Computed values

According to transition-state theory on r²SCAN+rVV10 (no better than guessing on published processes), the initial uptake of bis(ethylcyclopentadienyl)ruthenium after the inhibitor 3-hexyne (100 Pa; a layer with a one-molecule gap in each cell wherever it stays) on clean Co(0001) vs. methylated amorphous SiO2 as a proxy for SiOCH, with Si-CH3 and OH densities of 2.8 and 1.4 nm⁻² (precursor supplied at 10 Pa) (remark: this method missed its lab check on sticking probabilities; first steps on ideal surfaces, not a film's selectivity; one patch of a glass that a learned potential made; the limits are for a further step that takes 1 s or no time; the slab may have a lower form; this approach missed its lab check on selectivity; uptake on Co(0001) is rough; uptake on SiOCH may be too high) has a lower limit of log_10[R_uptake(Co(0001))/R_uptake(SiOCH)] at 150 °C of 11.7 and an upper estimate of log10 of the uptake rate on Co(0001) relative to SiOCH at 150 °C of 15.6.